First-principles data

V5CoPt4 (space group P4/mmm), (110) surface, 5.6 Å film / DFT-HSE06 / WF 4.6 eV
VTa2NbC4 (11-20) (space group R3m), d_slab = 4.6 Å / r2SCAN+SOC / WF 4.1 eV
YAsO (100) (space group Imm2), d_slab = 9.8 Å / BLYP (remark: doubtful: the cell's symmetry or starting geometry may have kept it from a lower structure) / WF 3.6 eV
Ta2Ru3 (110) (space group I4/mmm), d_slab = 4.5 Å / DFT-PBEsol / WF 4.5 eV
AuCu2Sn3 (10-10) (space group P-3m1), d_slab = 10.9 Å / HSE12s / WF 4.4 eV
YFe2GeP (100) (space group I4mm), d_slab = 3.9 Å / PBEsol+SOC / WF 4.2 eV
Pd5BiSe2, 2D sheet / DFT-PBEsol / WF 4.7 eV
Mn3Ni (10-10) (space group P63/mmc), d_slab = 4.3 Å / DFT (LDA) / WF 4.9 eV
LaYRuCu, (110) slab, around 7 Å in thickness / DFT-PBEsol / WF 3.2 eV
KMnSb (100) (space group P4/nmm), d_slab = 9.1 Å / DFT-r2SCAN (remark: not the ground state) / WF 2.8 eV
Hf3Pd5 (space group P4/mmm), (110) surface, 7.2 Å film / r2SCAN+D3(BJ)-ATM / WF 4.2 eV
HfNi3Zn2 (10-10) (space group P-3m1), d_slab = 3.6 Å / DFT-r2SCAN / WF 3.6 eV